Calculated properties

DFT-PBEsol gives a 3-atom Cu cluster on hydroxylated monoclinic HfO2(-111), with 2.3 terminal OH and 2.3 bridging OH per nm² (unreacted adsorbed state) (remark: the same calculation in r2SCAN+rVV10 missed its lab check) an energy of the heaped or upright form less the flat-lying form of 0.35 eV.